orthorhombic Hf₂As in No. 62
functional: r2SCAN
Fermi-level DOS projected onto Hf 5d orbitals (per eV per Hf atom): 0.66
Fermi-level DOS projected onto As 4s orbitals (per eV per As atom): 0.009
Fermi-level DOS projected onto As 4p orbitals (per eV per As atom): 0.065

rhombohedral AgPd₄Mg₃ in No. 166
functional: r2SCAN
Fermi-level DOS projected onto Pd 4d orbitals (per eV per Pd atom): 0.23
Fermi-level DOS projected onto Ag 4d orbitals (per eV per Ag atom): 0.045

monoclinic Al₂Ni₄Y₂Ca in No. 12
functional: r2SCAN
Fermi-level DOS projected onto Ca 3d orbitals (per eV per Ca atom): 0.25
Fermi-level DOS projected onto Y 4d orbitals (per eV per Y atom): 0.73
Fermi-level DOS projected onto Ni 3d orbitals (per eV per Ni atom): 0.46
Fermi-level DOS projected onto Al 3p orbitals (per eV per Al atom): 0.51

orthorhombic Pt₃Rh₃B₂ in No. 63
functional: r2SCAN
Fermi-level DOS projected onto Rh 4d orbitals (per eV per Rh atom): 0.90
Fermi-level DOS projected onto Pt 5d orbitals (per eV per Pt atom): 0.64
Fermi-level DOS projected onto B 2p orbitals (per eV per B atom): 0.095

monoclinic Nb₂ScMgN₄ in No. 10
functional: r2SCAN
Fermi-level DOS projected onto Sc 3d orbitals (per eV per Sc atom): 0.22
Fermi-level DOS projected onto Nb 4d orbitals (per eV per Nb atom): 1.06
Fermi-level DOS projected onto N 2p orbitals (per eV per N atom): 0.16

monoclinic GaZn₃ in No. 11
functional: r2SCAN
Fermi-level DOS projected onto Zn 3d orbitals (per eV per Zn atom): 0.007
Fermi-level DOS projected onto Ga 4s orbitals (per eV per Ga atom): 0.064
Fermi-level DOS projected onto Ga 4p orbitals (per eV per Ga atom): 0.35

orthorhombic InZn₅Y₂ in No. 63
functional: r2SCAN
Fermi-level DOS projected onto Y 4d orbitals (per eV per Y atom): 1.01
Fermi-level DOS projected onto Zn 3d orbitals (per eV per Zn atom): 0.010
Fermi-level DOS projected onto In 5s orbitals (per eV per In atom): 0.016
Fermi-level DOS projected onto In 5p orbitals (per eV per In atom): 0.58

orthorhombic Ga₂Sc₅As in No. 38
functional: r2SCAN
Fermi-level DOS projected onto Sc 3d orbitals (per eV per Sc atom): 0.75
Fermi-level DOS projected onto Ga 4s orbitals (per eV per Ga atom): 0.006
Fermi-level DOS projected onto Ga 4p orbitals (per eV per Ga atom): 0.27
Fermi-level DOS projected onto As 4s orbitals (per eV per As atom): 0.004
Fermi-level DOS projected onto As 4p orbitals (per eV per As atom): 0.044

Sr4Mg3Al in P4/mmm
functional: r2SCAN
Fermi-level DOS projected onto Sr 4d orbitals (per eV per Sr atom): 0.88
Fermi-level DOS projected onto Al 3p orbitals (per eV per Al atom): 0.77

rhombohedral Fe₁₂CaB₆ in No. 166
functional: r2SCAN
Fermi-level DOS projected onto Ca 3d orbitals (per eV per Ca atom): 0.27
Fermi-level DOS projected onto Fe 3d orbitals (per eV per Fe atom): 0.61
Fermi-level DOS projected onto B 2p orbitals (per eV per B atom): 0.21

BiScS2 in P2/c
functional: r²SCAN+rVV10
Fermi-level DOS projected onto Bi 6s orbitals (per eV per Bi atom): 0.027
Fermi-level DOS projected onto Bi 6p orbitals (per eV per Bi atom): 0.40
Fermi-level DOS projected onto Sc 3d orbitals (per eV per Sc atom): 0.025
Fermi-level DOS projected onto S 3p orbitals (per eV per S atom): 0.018

tetragonal SnLaSb₂ in No. 123
functional: r²SCAN+rVV10
Fermi-level DOS projected onto La 5d orbitals (per eV per La atom): 0.40
Fermi-level DOS projected onto La 4f orbitals (per eV per La atom): 0.18
Fermi-level DOS projected onto Sn 5s orbitals (per eV per Sn atom): 0.088
Fermi-level DOS projected onto Sn 5p orbitals (per eV per Sn atom): 0.44
Fermi-level DOS projected onto Sb 5s orbitals (per eV per Sb atom): 0.042
Fermi-level DOS projected onto Sb 5p orbitals (per eV per Sb atom): 0.50

tetragonal Au₈Ag₂Sb in No. 123
functional: r2SCAN
Fermi-level DOS projected onto Ag 4d orbitals (per eV per Ag atom): 0.050
Fermi-level DOS projected onto Au 5d orbitals (per eV per Au atom): 0.10
Fermi-level DOS projected onto Sb 5s orbitals (per eV per Sb atom): 0.069
Fermi-level DOS projected onto Sb 5p orbitals (per eV per Sb atom): 0.71

tetragonal Zn₄IrTi₅ in No. 123
functional: r2SCAN
Fermi-level DOS projected onto Ti 3d orbitals (per eV per Ti atom): 0.87
Fermi-level DOS projected onto Ir 5d orbitals (per eV per Ir atom): 0.79
Fermi-level DOS projected onto Zn 3d orbitals (per eV per Zn atom): 0.012

hexagonal Ga₅CoLa₃ in No. 189
functional: r2SCAN
Fermi-level DOS projected onto La 5d orbitals (per eV per La atom): 0.67
Fermi-level DOS projected onto La 4f orbitals (per eV per La atom): 0.075
Fermi-level DOS projected onto Co 3d orbitals (per eV per Co atom): 0.94
Fermi-level DOS projected onto Ga 4s orbitals (per eV per Ga atom): 0.035
Fermi-level DOS projected onto Ga 4p orbitals (per eV per Ga atom): 0.47

hexagonal IrZr₃Hf₃Sb₂ in No. 189
functional: r2SCAN
Fermi-level DOS projected onto Hf 5d orbitals (per eV per Hf atom): 0.68
Fermi-level DOS projected onto Zr 4d orbitals (per eV per Zr atom): 0.80
Fermi-level DOS projected onto Ir 5d orbitals (per eV per Ir atom): 0.32
Fermi-level DOS projected onto Sb 5s orbitals (per eV per Sb atom): 0.006
Fermi-level DOS projected onto Sb 5p orbitals (per eV per Sb atom): 0.048

monoclinic AuIrBa₄I₂ in No. 10
functional: r²SCAN+rVV10
Fermi-level DOS projected onto Ba 5d orbitals (per eV per Ba atom): 0.91
Fermi-level DOS projected onto Ir 5d orbitals (per eV per Ir atom): 0.11
Fermi-level DOS projected onto Au 5d orbitals (per eV per Au atom): 0.013
Fermi-level DOS projected onto I 5p orbitals (per eV per I atom): 0.10

orthorhombic Al₁₁Mg₃ in No. 71
functional: r2SCAN
Fermi-level DOS projected onto Al 3p orbitals (per eV per Al atom): 0.30

monoclinic Ir₂FeGe₄ in No. 12
functional: r2SCAN
Fermi-level DOS projected onto Fe 3d orbitals (per eV per Fe atom): 0.46
Fermi-level DOS projected onto Ir 5d orbitals (per eV per Ir atom): 0.27
Fermi-level DOS projected onto Ge 4s orbitals (per eV per Ge atom): 0.026
Fermi-level DOS projected onto Ge 4p orbitals (per eV per Ge atom): 0.23

rhombohedral ordered Sr₀.₂₅Ca₀.₇₅Zn₂ in No. 160
functional: r2SCAN
Fermi-level DOS projected onto Sr 4d orbitals (per eV per Sr atom): 0.92
Fermi-level DOS projected onto Ca 3d orbitals (per eV per Ca atom): 0.72
Fermi-level DOS projected onto Zn 3d orbitals (per eV per Zn atom): 0.008

tetragonal BiPd₈ in No. 139
functional: r2SCAN
Fermi-level DOS projected onto Pd 4d orbitals (per eV per Pd atom): 1.04
Fermi-level DOS projected onto Bi 6s orbitals (per eV per Bi atom): 0.11
Fermi-level DOS projected onto Bi 6p orbitals (per eV per Bi atom): 0.20

cubic Mn₂₃Tm₆ in No. 225
functional: r2SCAN
Fermi-level DOS projected onto Tm 5d orbitals (per eV per Tm atom): 0.52
Fermi-level DOS projected onto Mn 3d orbitals (per eV per Mn atom): 0.28

La6PdSe5 in C2/m
functional: r²SCAN+rVV10
Fermi-level DOS projected onto La 5d orbitals (per eV per La atom): 0.68
Fermi-level DOS projected onto La 4f orbitals (per eV per La atom): 0.094
Fermi-level DOS projected onto Pd 4d orbitals (per eV per Pd atom): 0.053
Fermi-level DOS projected onto Se 4p orbitals (per eV per Se atom): 0.049

tetragonal Pd₆TiSb in No. 123
functional: r2SCAN
Fermi-level DOS projected onto Ti 3d orbitals (per eV per Ti atom): 0.80
Fermi-level DOS projected onto Pd 4d orbitals (per eV per Pd atom): 0.30
Fermi-level DOS projected onto Sb 5s orbitals (per eV per Sb atom): 0.017
Fermi-level DOS projected onto Sb 5p orbitals (per eV per Sb atom): 0.86

tetragonal Cu₄PtLa₂Ge₃ in No. 115
functional: r2SCAN
Fermi-level DOS projected onto La 5d orbitals (per eV per La atom): 0.60
Fermi-level DOS projected onto La 4f orbitals (per eV per La atom): 0.082
Fermi-level DOS projected onto Pt 5d orbitals (per eV per Pt atom): 0.33
Fermi-level DOS projected onto Cu 3d orbitals (per eV per Cu atom): 0.14
Fermi-level DOS projected onto Ge 4s orbitals (per eV per Ge atom): 0.033
Fermi-level DOS projected onto Ge 4p orbitals (per eV per Ge atom): 0.42

tetragonal RuNbCa in No. 129
functional: r2SCAN
Fermi-level DOS projected onto Ca 3d orbitals (per eV per Ca atom): 0.41
Fermi-level DOS projected onto Nb 4d orbitals (per eV per Nb atom): 0.97
Fermi-level DOS projected onto Ru 4d orbitals (per eV per Ru atom): 0.47

Ti4AgN2 in Cmcm
functional: r2SCAN
Fermi-level DOS projected onto Ti 3d orbitals (per eV per Ti atom): 0.66
Fermi-level DOS projected onto Ag 4d orbitals (per eV per Ag atom): 0.094
Fermi-level DOS projected onto N 2p orbitals (per eV per N atom): 0.054

tetragonal Ga₃RhCa in No. 107
functional: r2SCAN
Fermi-level DOS projected onto Ca 3d orbitals (per eV per Ca atom): 0.38
Fermi-level DOS projected onto Rh 4d orbitals (per eV per Rh atom): 0.66
Fermi-level DOS projected onto Ga 4s orbitals (per eV per Ga atom): 0.051
Fermi-level DOS projected onto Ga 4p orbitals (per eV per Ga atom): 0.42

tetragonal ordered AuIn₀.₅Ga₀.₅Te₂ in No. 82
functional: r²SCAN+rVV10
Fermi-level DOS projected onto Au 5d orbitals (per eV per Au atom): 0.002
Fermi-level DOS projected onto In 5s orbitals (per eV per In atom): 0.00
Fermi-level DOS projected onto In 5p orbitals (per eV per In atom): 0.00
Fermi-level DOS projected onto Ga 4s orbitals (per eV per Ga atom): 0.00
Fermi-level DOS projected onto Ga 4p orbitals (per eV per Ga atom): 0.00
Fermi-level DOS projected onto Te 5s orbitals (per eV per Te atom): 0.00

hexagonal RuSrGe₃ in No. 194
functional: r2SCAN
Fermi-level DOS projected onto Sr 4d orbitals (per eV per Sr atom): 0.065
Fermi-level DOS projected onto Ru 4d orbitals (per eV per Ru atom): 0.34
Fermi-level DOS projected onto Ge 4s orbitals (per eV per Ge atom): 0.007
Fermi-level DOS projected onto Ge 4p orbitals (per eV per Ge atom): 0.13

tetragonal Al₄CuRh₃La₂ in No. 115
functional: r2SCAN
Fermi-level DOS projected onto La 5d orbitals (per eV per La atom): 0.89
Fermi-level DOS projected onto La 4f orbitals (per eV per La atom): 0.096
Fermi-level DOS projected onto Rh 4d orbitals (per eV per Rh atom): 0.53
Fermi-level DOS projected onto Cu 3d orbitals (per eV per Cu atom): 0.13
Fermi-level DOS projected onto Al 3p orbitals (per eV per Al atom): 0.58

rhombohedral ZnPt₈La₃ in No. 160
functional: r2SCAN
Fermi-level DOS projected onto La 5d orbitals (per eV per La atom): 0.35
Fermi-level DOS projected onto La 4f orbitals (per eV per La atom): 0.053
Fermi-level DOS projected onto Pt 5d orbitals (per eV per Pt atom): 0.29
Fermi-level DOS projected onto Zn 3d orbitals (per eV per Zn atom): 0.003